compound, symmetry, system, theory, remark, result
antiperovskite Sc₃InN, -, "Cd_{In} center, substitution level 1/7", DFT-PBEsol, -, DOS within ~0.4 eV of E_F 0.435 states/eV per atom
copper iodide (Cu₂I₃), "Cc, no. 9", "Zn_{Cu} center (site 2 of 2), substitution level 1/12", DFT-PBEsol, -, DOS within ~0.4 eV of E_F 0.715 states/eV per atom
tantalum molybdenum nitride (Ta₅MoN₆), "P31m, no. 157", "neutral V_{Ta} center (6-fold site), 36 atoms per supercell", DFT-HSE06, -, DOS within ~0.4 eV of E_F 0.141 states/eV per atom
Ti₃ZnCN, "P3̄m1, no. 164", "B_{C} center, substitution level 1/8", DFT-PBEsol, -, DOS within ~0.4 eV of E_F 0.489 states/eV per atom
La-Y-In compound LaY₃In₂, "Pmc2₁, no. 26", -, BEEF-vdW, -, DOS within ~0.4 eV of E_F 1.183 states/eV per atom
V-Mn-Ru compound V₂Mn₃Ru₃, "R3m, no. 160", -, r2SCAN+rVV10, doubtful, DOS within ~0.4 eV of E_F 0.840 states/eV per atom; degree of spin polarisation around E_F 8.15 %; maximum local spin moment 3.749 μ_B
strontium molybdenum aluminum oxide (Sr₂MoAlO₆), "Fm3̄m, no. 225", "neutral V_{O} center, 40 atoms per supercell", DFT (LDA), -, DOS within ~0.4 eV of E_F 0.435 states/eV per atom; degree of spin polarisation around E_F 23.64 %; M_tot per cell 4.513 μ_B; maximum local spin moment 1.534 μ_B
Sc-Fe-Ir compound Sc₂Fe₃Ir, "R3̄m, no. 166", -, DFT-r2SCAN, -, DOS within ~0.4 eV of E_F 0.487 states/eV per atom; degree of spin polarisation around E_F -16.26 %; maximum local spin moment 2.745 μ_B
HfPTe, "C2/m, no. 12", "neutral V_{Te} center, 30 atoms per supercell", DFT-HSE06, -, DOS within ~0.4 eV of E_F 0.135 states/eV per atom
Mg-La-Ag compound Mg₈LaAg₄, "I4/mmm, no. 139", "neutral V_{La} center, 52 atoms per supercell", DFT-r2SCAN, -, DOS within ~0.4 eV of E_F 0.481 states/eV per atom
Mo₃VS₂Se₆, "Pm, no. 6", -, r2SCAN+D3(BJ), -, DOS within ~0.4 eV of E_F 0.288 states/eV per atom
Nb, "P6₃/mmc, no. 194", -, DFT-r2SCAN, -, DOS within ~0.4 eV of E_F 0.798 states/eV per atom
Ca3CoIn3Sn2, P-62m, -, SCAN+rVV10, -, DOS within ~0.4 eV of E_F 0.473 states/eV per atom
Ca-Rh-Al compound Ca₂RhAl₃, "R3̄m, no. 166", "neutral Ca_{Al} center, 24 atoms per supercell", r2SCAN+SOC, -, DOS within ~0.4 eV of E_F 0.488 states/eV per atom
La-Cu-Zn compound LaCu₂Zn₁₀, "P1̄, no. 2", "neutral V_{Cu} center, 26 atoms per supercell", DFT-PBEsol, -, DOS within ~0.4 eV of E_F 0.370 states/eV per atom
niobium vanadium fluoride (NbVF₆), "Fm3̄m, no. 225", "Hf_{Nb} center, substitution level 1/4", DFT-PBEsol, not the ground state, DOS within ~0.4 eV of E_F 0.584 states/eV per atom; degree of spin polarisation around E_F -26.54 %; M_tot per cell 8.998 μ_B; maximum local spin moment 2.142 μ_B
palladium nickel selenide (Pd₃NiSe₆), "R3, no. 146", "neutral V_{Se} center (site 1 of 2), 30 atoms per supercell", HSE12s, -, DOS within ~0.4 eV of E_F 0.394 states/eV per atom
Ag-Cu compound Ag₂Cu₃, "P4₂/m, no. 84", "neutral V_{Ag} center, 30 atoms per supercell", vdW-DF2, -, DOS within ~0.4 eV of E_F 0.279 states/eV per atom
VFe2Ni, P4/mmm, "neutral H interstitial, 32-atom cell", r2SCAN+rVV10, doubtful, DOS within ~0.4 eV of E_F 0.539 states/eV per atom; degree of spin polarisation around E_F -83.65 %; M_tot per cell 21.57 μ_B; maximum local spin moment 2.425 μ_B
strontium titanium palladium arsenide (Sr₂TiPd₃As₄), "P4̄m2, no. 115", -, DFT-HSE06, -, DOS within ~0.4 eV of E_F 0.326 states/eV per atom
La2BiO2, I4/mmm, "V substituting for La, 1 in 10", DFT-r2SCAN, -, DOS within ~0.4 eV of E_F 0.193 states/eV per atom; degree of spin polarisation around E_F 15.73 %; M_tot per cell 2.038 μ_B; maximum local spin moment 1.602 μ_B
Ga₂Al₆N₇P, "P3m1, no. 156", -, optPBE-vdW, -, DOS within ~0.4 eV of E_F 0.061 states/eV per atom
Nb4Mo2Si3Ge, Amm2, -, DFT-r2SCAN, -, DOS within ~0.4 eV of E_F 0.582 states/eV per atom; G_VRH 123.7 GPa; Hill-averaged Young's modulus 310.4 GPa; alloy formation enthalpy from the P4/mbm parent compounds Nb₂MoSi₂ and Nb₂MoGe₂ 0.519 meV/atom; Poisson's ratio (Voigt–Reuss–Hill average) 0.255; polycrystalline longitudinal sound velocity 6.991 km/s
Zr-Pt-Ga compound ZrPtGa₂, "Pnma, no. 62", -, r2SCAN+SOC, -, DOS within ~0.4 eV of E_F 0.225 states/eV per atom
HfVS₂Se₂, -, "neutral v_{V} center in a sheet, 36 atoms per supercell", optPBE-vdW, -, DOS within ~0.4 eV of E_F 0.423 states/eV per atom; degree of spin polarisation around E_F 27.58 %; M_tot per cell 2.739 μ_B; maximum local spin moment 1.224 μ_B
tungsten titanium molybdenum sulfide (W₂TiMoS₈), "Pmm2, no. 25", "neutral V_{S} center (next to 1 Mo and 2 W), 24 atoms per supercell", rev-vdW-DF2, -, DOS within ~0.4 eV of E_F 0.357 states/eV per atom
ordered Zr₁.₂₅Ti₀.₇₅N, "Pmm2, no. 25", "neutral Oᵢ center, 36 atoms per supercell", DFT-r2SCAN, -, DOS within ~0.4 eV of E_F 0.472 states/eV per atom
rubidium palladium silver fluoride (Rb₂PdAgF₆), "I4/mmm, no. 139", "neutral Agᵢ center, 30 atoms per supercell", DFT (LDA), -, DOS within ~0.4 eV of E_F 0.240 states/eV per atom
Mg-Y-Cu compound MgYCu, "Pbcm, no. 57", "Au_{Mg} center, substitution level 1/8", AM05, -, DOS within ~0.4 eV of E_F 0.702 states/eV per atom
CeRu2P2, I4/mmm, "neutral Ce vacancy, 25-atom cell", DFT-PBEsol, -, DOS within ~0.4 eV of E_F 1.379 states/eV per atom; degree of spin polarisation around E_F 11.75 %; M_tot per cell 0.675 μ_B; maximum local spin moment 0.155 μ_B
A15 Nb₃Ge, -, "Sb_{Nb} center, substitution level 1/24", optB88-vdW, -, DOS within ~0.4 eV of E_F 0.859 states/eV per atom
Sr-Pd-Zn compound Sr₄Pd₅Zn₃, "P6̄m2, no. 187", -, DFT-r2SCAN, -, DOS within ~0.4 eV of E_F 0.365 states/eV per atom